Calculated properties

CaInSbSe (R3m) | DFT-PBEsol | shear modulus (VRH average) 5.62 GPa | Young's modulus (Voigt–Reuss–Hill average) 16.06 GPa | elastic stiffness constant C11 57.88 GPa | elastic stiffness constant C12 31.69 GPa | elastic stiffness constant C13 26.47 GPa
Ni2Pd8Ga (C2/m) | PET-OMat-S (machine-learned potential) | shear modulus (VRH average) 42.93 GPa | Young's modulus (Voigt–Reuss–Hill average) 118.4 GPa | polycrystalline Poisson's ratio ν (Hill average) 0.379 | longitudinal sound velocity vl (polycrystalline) 4.516 km/s | vt (polycrystal) 1.991 km/s | θD from the mean sound velocity 274.5 K
HfTe5 (Cmcm) | rVV10 | shear modulus (VRH average) 8.93 GPa | Young's modulus (Voigt–Reuss–Hill average) 23.96 GPa | polycrystalline Poisson's ratio ν (Hill average) 0.341
CuIn3As2S2 (P-4m2) | DFT-PBEsol | shear modulus (VRH average) 24.73 GPa | Young's modulus (Voigt–Reuss–Hill average) 65.80 GPa | elastic stiffness constant C11 110.3 GPa | elastic stiffness constant C12 34.41 GPa | elastic stiffness constant C13 53.75 GPa | elastic stiffness constant C33 79.61 GPa
RbMgCuTe2 (I-4m2) | DFT-r2SCAN | shear modulus (VRH average) 12.91 GPa | Young's modulus (Voigt–Reuss–Hill average) 33.04 GPa | elastic stiffness constant C11 60.51 GPa | elastic stiffness constant C12 8.26 GPa | elastic stiffness constant C13 13.29 GPa
VAu2Ag6 (C2/m) | MACE-MPA-0 (machine-learned potential) (remark: not the ground state) | shear modulus (VRH average) 27.74 GPa | Young's modulus (Voigt–Reuss–Hill average) 75.49 GPa | polycrystalline Poisson's ratio ν (Hill average) 0.361 | longitudinal sound velocity vl (polycrystalline) 3.346 km/s | vt (polycrystal) 1.562 km/s | θD from the mean sound velocity 200.8 K
half-Heusler ErNiBi (F-43m) | PET-OMat-S (machine-learned potential) | shear modulus (VRH average) 54.06 GPa | Young's modulus (Voigt–Reuss–Hill average) 133.5 GPa | elastic stiffness constant C11 170.0 GPa | elastic stiffness constant C12 40.67 GPa | elastic stiffness constant C44 47.94 GPa | polycrystalline Poisson's ratio ν (Hill average) 0.234
Ti2FePtNi4Pd4 (P1) | PET-OMat-S (machine-learned potential) | shear modulus (VRH average) 82.18 GPa | Young's modulus (Voigt–Reuss–Hill average) 214.2 GPa | polycrystalline Poisson's ratio ν (Hill average) 0.303 | longitudinal sound velocity vl (polycrystalline) 5.320 km/s | vt (polycrystal) 2.828 km/s | θD from the mean sound velocity 394.5 K
ThSF2 (Pmmn) | SevenNet-l3i5 (machine-learned potential) | shear modulus (VRH average) 39.43 GPa | Young's modulus (Voigt–Reuss–Hill average) 106.6 GPa | polycrystalline Poisson's ratio ν (Hill average) 0.351 | longitudinal sound velocity vl (polycrystalline) 4.744 km/s | vt (polycrystal) 2.272 km/s | θD from the mean sound velocity 299.3 K
Ag2TiSe3 (Cmc21) | MACE-MPA-0 (machine-learned potential) | shear modulus (VRH average) 9.74 GPa | Young's modulus (Voigt–Reuss–Hill average) 26.64 GPa | polycrystalline Poisson's ratio ν (Hill average) 0.368 | longitudinal sound velocity vl (polycrystalline) 3.024 km/s | vt (polycrystal) 1.382 km/s | θD from the mean sound velocity 154.2 K
Mg2Sn2PAs3 (Amm2) | MACE-MPA-0 (machine-learned potential) | shear modulus (VRH average) 13.07 GPa | Young's modulus (Voigt–Reuss–Hill average) 35.83 GPa | highest Γ-point phonon frequency of the simulation cell 446.2 cm⁻¹ | energy difference ΔE with respect to the C2 ordered configuration 48.02 meV atom⁻¹ | polycrystalline Poisson's ratio ν (Hill average) 0.370 | longitudinal sound velocity vl (polycrystalline) 3.957 km/s
Hf3Pd2Ni2P4 (Pm) | MACE-MPA-0 (machine-learned potential) | shear modulus (VRH average) 62.17 GPa | Young's modulus (Voigt–Reuss–Hill average) 162.3 GPa | polycrystalline Poisson's ratio ν (Hill average) 0.305 | longitudinal sound velocity vl (polycrystalline) 4.806 km/s | vt (polycrystal) 2.545 km/s | θD from the mean sound velocity 339.2 K